Calculated properties

Calculations on the (321) surface of Ti4WGe3 (space group I4/mcm) with r2SCAN yield a vacuum work function of 4.19 eV. With r2SCAN, we obtain for a (013) slab of MoTaB₂ (space group No. 38) a surface energy per unit area of 3.09 J/m2. Calculations on AlRh₃La₂ (space group No. 166) with r2SCAN yield a bulk modulus B0 of 117 GPa. Calculations on Ca₁₅PoS₁₄ (space group No. 71) with r2SCANh yield a computed Eg^SOC of 1.84 eV, a calculated density of 2.92 g/cm^3 and a decomposition energy (negative if stable) of 27 meV atom⁻¹.